DFT results

| formula | space group | functional | result |
|---|---|---|---|
| Mg2SBr2 | R-3m | r2SCAN+rVV10 | closest Mg–S contact distance 2.63 Å; closest Mg–Br contact distance 2.65 Å |
| La6Ru2RhAu | R3 | r²SCAN | closest La–Rh contact distance 2.84 Å; closest La–Ru contact distance 2.86 Å; closest La–Au contact distance 3.04 Å |
| SrCu4Au8 | I4/mmm | r²SCAN | closest Cu–Au contact distance 2.65 Å; closest Cu–Cu contact distance 2.65 Å; closest Sr–Au contact distance 3.12 Å |
| PaPd6In | P4/mmm | r²SCAN | closest Pa–Pd contact distance 2.85 Å; closest Pd–Pd contact distance 2.85 Å; closest Pd–In contact distance 2.88 Å |
| Hf3Zn3Al | Imm2 | r²SCAN | closest Zn–Zn contact distance 2.48 Å; closest Zn–Al contact distance 2.49 Å; closest Hf–Zn contact distance 2.86 Å |
| Ba2MgAg4Sn3 | P-4m2 | r²SCAN | closest Ag–Sn contact distance 2.79 Å; closest Mg–Ag contact distance 2.82 Å; closest Ba–Sn contact distance 3.64 Å |
| Ba6Pd3O | Cmc21 | r²SCAN | closest Ba–O contact distance 2.50 Å; closest Ba–Pd contact distance 3.15 Å |
| Cs2La10Co2I17 | C2/m | r2SCAN+rVV10 | closest La–Co contact distance 2.36 Å; closest La–I contact distance 3.17 Å; closest Cs–I contact distance 4.08 Å |
| La3Pt8Ga3 | C2/m | r²SCAN | closest Pt–Ga contact distance 2.49 Å; closest La–Pt contact distance 2.97 Å |
| YGe2 | Cmmm | r²SCAN | closest Ge–Ge contact distance 2.50 Å; closest Y–Ge contact distance 2.98 Å |
| HfZr8 | I4/mmm | r²SCAN | closest Zr–Zr contact distance 3.17 Å; closest Hf–Zr contact distance 3.19 Å |
| Ag2GaSbS4 | Pmn21 | r²SCAN | closest Ga–S contact distance 2.25 Å; closest Sb–S contact distance 2.48 Å; closest Ag–S contact distance 2.54 Å |
| CaFeV(P2O7)2 | P1 | r2SCAN+U | closest P–O contact distance 1.49 Å; closest V–O contact distance 1.92 Å; closest Fe–O contact distance 1.95 Å; closest Ca–O contact distance 2.33 Å |
| TlScP2S6 | Fdd2 | r2SCAN+rVV10 | closest P–S contact distance 2.02 Å; closest Sc–S contact distance 2.57 Å; closest Tl–S contact distance 3.16 Å |
| Y2RhSb | P21/m | r²SCAN | closest Y–Rh contact distance 2.86 Å; closest Rh–Sb contact distance 2.87 Å |
| Ti6Al2O | P-3m1 | r²SCAN | closest Ti–O contact distance 2.09 Å; closest Ti–Al contact distance 2.82 Å |
| EuRu2P2 | I4/mmm | r²SCAN | closest Ru–P contact distance 2.31 Å; closest Eu–P contact distance 3.24 Å |
| Fe3Co3Ge2 | Pmmm | r²SCAN | closest Co–Ge contact distance 2.47 Å; closest Fe–Co contact distance 2.47 Å; closest Fe–Fe contact distance 2.47 Å |
| Ba2Ac2Te5 | Cmce | r2SCAN+rVV10 | closest Ac–Te contact distance 3.30 Å; closest Ba–Te contact distance 3.37 Å |
| SrPt2P2 | P4/nmm | r²SCAN | closest Pt–P contact distance 2.42 Å; closest Sr–P contact distance 3.20 Å |
| CaRuSn | P4/nmm | r²SCAN | closest Ru–Sn contact distance 2.66 Å; closest Ca–Ru contact distance 3.06 Å |
| TiRhPtAl | I-4m2 | r²SCAN | closest Rh–Al contact distance 2.69 Å; closest Ti–Pt contact distance 2.69 Å; closest Ti–Rh contact distance 2.69 Å |
| Pd3CuGa2 | Ibam | r²SCAN | closest Pd–Ga contact distance 2.47 Å; closest Pd–Cu contact distance 2.56 Å |
| ordered CaRhAs0.5P0.5 | Pmc21 | r²SCAN | closest Rh–P contact distance 2.19 Å; closest Rh–As contact distance 2.50 Å; closest Ca–P contact distance 3.01 Å; closest Ca–Rh contact distance 3.02 Å |